Computed values

According to HSE06+D3, ordered GaSe0.5S0.5 [#8] (uniaxial strain ε = -1% along [100]) has a calculated band gap of 2.07 eV.
At the DFT-r2SCAN level, Mn2IrCo2PdGa2 [#99] shows a mass per unit volume of 10.42 g/cm^3 and a nearest-neighbor distance averaged over all atoms of 2.567 Å.
At the DFT-r2SCAN level, Sc2Rh4CdAl [#123] shows an average volume per atom of 15.5 Å³ per atom.
At the PET-OMAD-S+D3(BJ) (machine-learned potential) level, SnBr2I2 [C2/c] shows a Hill-averaged shear modulus G_H of 6.67 GPa, an E_Hill of 16.71 GPa and a ν_H of 0.253.